Co2MgNb (space group P4/mmm), (1 1 0) surface, d_slab = 8.6 Å | GGA-PBEsol | workfunction: 4.3 eV
MnTi2Zr (space group P4/mmm), (1 1 0) surface, d_slab = 8.5 Å | TASK | workfunction: 3.7 eV
W4AlSe8 (space group F-43m), (001) surface, 15.2 Å film | GGA-PBEsol | workfunction: 4.7 eV
B2 ScZn (space group Pm-3m), (1 1 0) surface, d_slab = 9.3 Å | r²SCAN | workfunction: 3.9 eV